Calculated properties

Compound	Space group	System	Method	Remark	Calculated band-gap energy [eV]	experiment
TlGeSbBr6	#149	-	DFT-HSE06	-	2.80	-
ordered CuBS1.5Se0.5	#1	-	DFT-HSE06	-	2.56	-
In6S4Se2Te3	#8	-	HSE06+D3(BJ)	-	0.46	-
ZnGaAsS	#160	biaxial ε∥ = +0.8%, (0001) plane	DFT-HSE06	-	1.81	-
ordered In0.75Ga0.25Te0.25Se0.5S0.25	#8	Cm ordering, 50% unlike pairs	HSE06+D3	-	1.33	-
BiBr2I	#12	-	DD-RSH-CAM	-	3.87	-
BaYCu2Pb2	#164	-	HSE12s	-	0.00	-
CaZn2O3	#156	under 12 GPa pressure	HSE06@PBE	-	3.14	-
TaPt6Pb	#38	biaxial ε∥ = -0.5%, (100) plane	DFT-HSE06	-	0.00	-
ordered Sc2P0.5As0.5Bi	#10	biaxial ε∥ = -2%, (010) plane	DFT-HSE06	-	0.00	-
SrSn2Se3	#71	under uniaxial strain of +1.2% in the [010] direction	HSE03	-	0.87	-
NpSi	#11	biaxial ε∥ = +4.5%, (100) plane	PBEsol+SOC	-	0.00	-
V2WO8	#35	biaxial ε∥ = +1%, (001) plane	LAK	-	1.27	-
LiBi2NbO6	#146	R3 ordering, 50% unlike pairs	DFT-HSE06	-	3.65	-
Si3C2	#119	-	DFT-HSE06	-	0.00	-
Rb2CuAuCl2Br4	#139	under 0.5 GPa pressure	PBE0	-	1.69	-
Cs2TlAlCl6	#225	biaxial ε∥ = -1.5%, (111) plane	DD-PBE0	-	5.95	-
manganese selenide	#63	-	DFT-HSE06	not the ground state	1.12	MnSe (NaCl type, Fm-3m): band gap 2.5 eV
Cd6S2SeTe3	#8	-	DFT-HSE06	-	1.26	-
Rb2SrF2I2	#139	in the Rb2CaF2I2 lattice	DFT-HSE06	-	5.23	-
Mg7S5Se2	#166	biaxial ε∥ = -0.8%, (0001) plane	DFT-HSE06	-	2.85	-
Ba2ZrO2Se2	I4/mmm	-	DD-RSH-CAM+SOC	-	2.88	-
In3BN3Sb	P3m1	-	DFT-HSE06	-	0.00	-
BaScCuSe3	Cmcm	-	DFT-HSE06	-	1.49	-